Crystal & Symmetry & Case & Functional & Remark & Total spin magnetic moment of the cell [μB] & Largest single-site spin moment (m$_{max}$) [μB] \\
\hline
ordered Hg$_{0.5}$Zn$_{0.5}$S$_{0.5}$Se$_{0.5}$ & R3m & neutral vacant Hg site (Va$_\text{Hg}$), 28-atom cell & rev-vdW-DF2 & - & 0.001 & 0.000 \\
ordered In$_{0.75}$Al$_{0.25}$P$_{0.75}$As$_{0.25}$ & Pm & neutral vacant In site (Va$_\text{In}$) (site 1 of 3), 32-atom cell & HSE06 & - & 3 & 0.317 \\
beta-gallium selenide & P6$_{3}$/mmc & Ga-site C (C$_\text{Ga}$), 1 in 16 & PBE+D3(BJ) & doubtful: the moment doesn't fit the electron count, so bands are partly filled on this k-mesh & 0.556 & 0.061 \\
ordered ZnS$_{0.5}$Se$_{0.5}$ & I-42m & S-site P (P$_\text{S}$) (site 2 of 2), 12.5% P & PBEsol & doubtful & 0.333 & 0.057 \\
Ti$_{3}$VO$_{8}$ & Cmmm & Ti-site Sc (Sc$_\text{Ti}$) (site 1 of 2), 1 in 6 & vdW-DF-cx & - & 0.995 & 0.540 \\
Na$_{4}$O$_{8}$SSe & F222 & F$_{\mathrm{O}}$ center (4-fold site), 1 in every 16 substituted & PBEsol & - & 1 & 0.199 \\
ilmenite-type MnNiO$_{3}$ & R-3 & neutral vacant O site (Va$_\text{O}$), 40-atom cell & r2SCAN+rVV10 & - & 10 & 3.408 \\
GeSi5N8 & I-4 & neutral Si vacancy (site 2 of 2), 28-atom cell & PBE & - & 4 & 0.480 \\
In3Ga3PAs5 & P3m1 & C substituting for As (site 2 of 5), 6.67% C & PBE & doubtful & 0.087 & 0.008 \\
Al$_{2}$BP$_{3}$ & I-4m2 & neutral vacant B site (Va$_\text{B}$), 30-atom cell & PBEsol & doubtful: the moment doesn't fit the electron count, so bands are partly filled on this k-mesh & 0.767 & 0.024 \\
α-PbO2-type tin dioxide & Pbcn & Sn-site Ga (Ga$_\text{Sn}$), 1 in 8 & r2SCAN & - & 1 & 0.428 \\
RbSn2AsBr2 & P-6m2 & Se substituting for Br, 1 in 8 & r2SCAN & doubtful: the moment doesn't fit the electron count, so bands are partly filled on this k-mesh & 0.639 & 0.054 \\
rhombohedral BiFeO3 & R3c & neutral O interstitial, 30-atom cell & PBE & - & 0.000 & 3.497 \\
Rb3TaO8 & I-42m & F substituting for O (site 1 of 2), 1 in 16 & PBE & - & 1 & 0.195 \\
ordered Y$_{3}$In$_{0.5}$Al$_{0.5}$N$_{4}$ & C2/m & N-site C (C$_\text{N}$) (site 3 of 4), 12.5% C & r2SCAN & - & 1 & 0.508 \\
SiGe7 & P-43m & neutral Ge vacancy (next to 4 Ge), 32-atom cell & PBEsol & doubtful: the moment doesn't fit the electron count, so bands are partly filled on this k-mesh & 0.804 & 0.025 \\
ordered Ga$_{0.5}$Al$_{0.5}$As & P3m1 & neutral vacant As site (Va$_\text{As}$) (next to 1 Al and 3 Ga), under +2.4% of biaxial strain in the (0001) plane, 32-atom cell & PBE & doubtful & 0.333 & 0.036 \\
ordered Cd$_{0.5}$Zn$_{0.5}$In$_{2}$O$_{4}$ & F-43m & O-site N (N$_\text{O}$) (next to 3 In and 1 Zn), 12.5% N & WC & - & 1 & 0.581 \\
monoclinic hafnium oxide & P2$_{1}$/c & O-site N (N$_\text{O}$) (4-fold site), 12.5% N & LDA & - & 1 & 0.240 \\
BiSb3Se3Te3 & Cm & neutral Bi-on-Se antisite (next to 3 Bi and 3 Sb), 30-atom cell & LDA & doubtful & 0.074 & 0.006 \\
NaCrSe$_{2}$ & R-3m & Se-site I (I$_\text{Se}$), 1 in 14 & LDA & - & 22 & 3.553 \\
ordered WS$_{1.75}$Te$_{0.25}$ & P3m1 & S-site Cl (Cl$_\text{S}$) (site 2 of 7), 1 in 21 & PBE+D3(BJ) & doubtful & 0.360 & 0.066 \\
GeSi$_{2}$O$_{6}$ & C2 & neutral Li at an interstitial site (Li$_\text{i}$), 36-atom cell & PBE & - & 0.929 & 0.263 \\
Sc$_{3}$InO$_{6}$ & R3 & neutral vacant In site (Va$_\text{In}$), 40-atom cell & PBE & - & 2.998 & 0.453 \\
ordered YTa$_{0.5}$Nb$_{0.5}$O$_{4}$ & C2 & Y-site Zr (Zr$_\text{Y}$) (site 2 of 2), 1 in 4 & PBE & - & 1 & 0.331 \\
ordered Si$_{1.5}$Ge$_{1.5}$N$_{4}$ & R3 & neutral vacant Ge site (Va$_\text{Ge}$), 28-atom cell & r2SCAN & - & 4 & 0.567 \\
Y$_{4}$AsO$_{4}$Cl & P2/m & O-site N (N$_\text{O}$) (site 1 of 2), 12.5% N & PBE & doubtful & 0.103 & 0.020 \\
Cd$_{6}$Se$_{5}$Te & P3m1 & Cd-site In (In$_\text{Cd}$) (site 3 of 6), 1 in 18 & r2SCAN+D3(BJ)-ATM & doubtful: the moment doesn't fit the electron count, so bands are partly filled on this k-mesh & 0.563 & 0.104 \\
scandium tantalate & Cmmm & O-site N (N$_\text{O}$) (next to 1 Sc and 2 Ta), under -3% of biaxial strain in the (100) plane ({110} on the underlying tetragonal axes), 1 in 16 & PBEsol & - & 1 & 0.416 \\
ordered W$_{0.5}$Mo$_{0.5}$O$_{3}$ & P4cc & O-site P (P$_\text{O}$) (next to 1 W), 1 in 24 & PBEsol & doubtful: the moment doesn't fit the electron count, so bands are partly filled on this k-mesh & 1.445 & 0.614 \\
ordered MoS$_{1.5}$Se$_{0.5}$ & P3m1 & neutral Mo-on-S antisite (Mo$_\text{S}$) (site 3 of 3), 24-atom cell & optB88-vdW & doubtful & 2 & 1.756 \\
Ge$_{3}$BrI$_{5}$ & P3m1 & Ge-site In (In$_\text{Ge}$) (site 2 of 3), 8.33% In & LDA & doubtful: the moment doesn't fit the electron count, so bands are partly filled on this k-mesh & 0.555 & 0.202 \\